Calculated properties

Q: What does PBEsol on HSE06 geometries give for the Si-Si pair (Si_As–Si_As) in zinc-blende GaAs (charge -1, spin 1/2, about C2v symmetry, nucleus: As with 4 Ga at 2.45 to 2.49 Å, 4.01 Å from the atom with the most spin, mean of 2 alike) (remark: probably depends on the cell's size; the isotropic part lacks core polarization; in a test radical the isotropic part was over 25% off the all-electron value)?
A: The ⁷⁵As isotropic hyperfine coupling constant a_iso is 15.3 MHz and the ⁷⁵As dipolar hyperfine coupling A_dip (A∥ = A_iso + 2A_dip) is 15.4 MHz.